First-principles data

Formula & Space group & Case & Theory & Remark & Result \\
\hline
Sc2MnCdC & P4/mmm & - & HSE & - & density of states N(E) averaged over approximately E$_{F}$ ± 0.4 eV 0.320 states/eV per atom; maximum atom-resolved spin moment 3.509 Bohr magnetons \\
TiHfMn$_{4}$ & No. 164 & - & HSE & - & density of states N(E) averaged over approximately E$_{F}$ ± 0.4 eV 0.619 states/eV per atom \\
Cs$_{2}$MoI$_{3}$Br$_{3}$ & No. 164 & - & LDA+SOC & - & density of states N(E) averaged over approximately E$_{F}$ ± 0.4 eV 0.460 states/eV per atom; maximum atom-resolved spin moment 1.732 Bohr magnetons; magnitude of the largest atomic orbital magnetic moment 0.159 Bohr magnetons \\
AcRuCoO$_{6}$ & No. 149 & - & GGA-PBEsol & - & density of states N(E) averaged over approximately E$_{F}$ ± 0.4 eV 0.528 states/eV per atom; near-E$_{F}$ spin polarization 26.70 %; maximum atom-resolved spin moment 1.245 Bohr magnetons \\
Zr2VAl3 & R-3m & spins ferromagnetic & GGA-PBEsol & - & density of states N(E) averaged over approximately E$_{F}$ ± 0.4 eV 0.905 states/eV per atom; modulus of rigidity (Hill average) 84.60 GPa; polycrystalline Young's modulus (Hill) 207.8 GPa; elastic constant C$_{11}$ 232.3 GPa; elastic constant C$_{12}$ 68.04 GPa; elastic constant C$_{13}$ 75.46 GPa \\
Sn7Ge5 & Cm & - & GGA-PBEsol & - & density of states N(E) averaged over approximately E$_{F}$ ± 0.4 eV 0.425 states/eV per atom \\
NbMo3Se6Te2 & P3m1 & -0.8% biaxial strain in the (0001) plane & rev-vdW-DF2 & doubtful: the average over energy may be far from the value at the Fermi level itself, and can even change the other way & density of states N(E) averaged over approximately E$_{F}$ ± 0.4 eV 0.296 states/eV per atom \\
NbW$_{3}$Ni$_{4}$Ge$_{4}$ & No. 6 & +1.5% biaxial strain in the (001) plane & optB88-vdW & - & density of states N(E) averaged over approximately E$_{F}$ ± 0.4 eV 0.484 states/eV per atom \\
Pt$_{16}$BiSb & No. 12 & - & DFT-LDA & - & density of states N(E) averaged over approximately E$_{F}$ ± 0.4 eV 0.995 states/eV per atom \\
WTaRe2Te8 & Imm2 & - & rev-vdW-DF2 & doubtful: the average over energy may be far from the value at the Fermi level itself, and can even change the other way & density of states N(E) averaged over approximately E$_{F}$ ± 0.4 eV 0.600 states/eV per atom \\
BaSrZrTaO6 & P4/nmm & +2.25% shear strain between [001] and [110] & r2SCAN+SOC & - & density of states N(E) averaged over approximately E$_{F}$ ± 0.4 eV 0.198 states/eV per atom \\
ScNb$_{2}$O$_{6}$ & No. 4 & - & optB88-vdW & - & density of states N(E) averaged over approximately E$_{F}$ ± 0.4 eV 0.412 states/eV per atom \\
B$_{5}$Al$_{3}$PSb$_{7}$ & No. 25 & -1.6% uniaxial strain along [100] & GGA-PBEsol & - & density of states N(E) averaged over approximately E$_{F}$ ± 0.4 eV 0.120 states/eV per atom; strain energy per atom 1.499 meV/atom; axial stress under uniaxial loading (tensile positive) -1.613 GPa \\
Sn$_{3}$S$_{2}$Se$_{2}$Te$_{2}$ & No. 156 & P3m1 order with 0% unlike pairs & r2SCAN-L & - & density of states N(E) averaged over approximately E$_{F}$ ± 0.4 eV 0.219 states/eV per atom \\
MgCoNi$_{3}$O$_{8}$ & No. 166 & - & WC & - & density of states N(E) averaged over approximately E$_{F}$ ± 0.4 eV 0.689 states/eV per atom \\
HfNbO4 & #113 & - & PBEsol+SOC & - & density of states N(E) averaged over approximately E$_{F}$ ± 0.4 eV 0.558 states/eV per atom \\
Sc$_{4}$GeTe$_{3}$ & No. 65 & Immm order with 42% unlike pairs & GGA-PBEsol & - & density of states N(E) averaged over approximately E$_{F}$ ± 0.4 eV 0.478 states/eV per atom; energy relative to the Cmmm ordering 0.000 meV/atom \\
TaNbIr$_{10}$ & No. 12 & - & HISS & - & density of states N(E) averaged over approximately E$_{F}$ ± 0.4 eV 0.397 states/eV per atom \\
HfZrTi2Nb4Ge4 & Amm2 & at 8 GPa & vdW-DF2 & - & density of states N(E) averaged over approximately E$_{F}$ ± 0.4 eV 0.531 states/eV per atom \\
Ti$_{2}$V$_{4}$MoWGe$_{4}$ & No. 8 & on the lattice of Ti2V4MoWSi4 & HSE & - & density of states N(E) averaged over approximately E$_{F}$ ± 0.4 eV 0.450 states/eV per atom \\
NiPtBi$_{2}$O$_{8}$ & No. 10 & - & GGA-PBEsol & doubtful: the average over energy may be far from the value at the Fermi level itself, and can even change the other way & density of states N(E) averaged over approximately E$_{F}$ ± 0.4 eV 0.369 states/eV per atom \\
BiSb$_{3}$S$_{3}$ & No. 166 & +1% biaxial strain in the (0001) plane & r²SCAN & - & density of states N(E) averaged over approximately E$_{F}$ ± 0.4 eV 0.087 states/eV per atom \\
Ag$_{8}$CuSn$_{3}$ & No. 156 & at 0.5 GPa & HSE06+D3(BJ) & doubtful & density of states N(E) averaged over approximately E$_{F}$ ± 0.4 eV 0.232 states/eV per atom \\
HfZr$_{2}$Ru$_{4}$Ge$_{4}$ & No. 71 & - & r²SCAN & - & density of states N(E) averaged over approximately E$_{F}$ ± 0.4 eV 0.614 states/eV per atom; modulus of rigidity (Hill average) 75.61 GPa; polycrystalline Young's modulus (Hill) 200.4 GPa; Poisson's ratio ν$_{H}$ in the Hill approximation 0.325; polycrystalline longitudinal elastic wave velocity v$_{l}$ 5.490 km/s; transverse elastic wave velocity in the polycrystal 2.793 km/s \\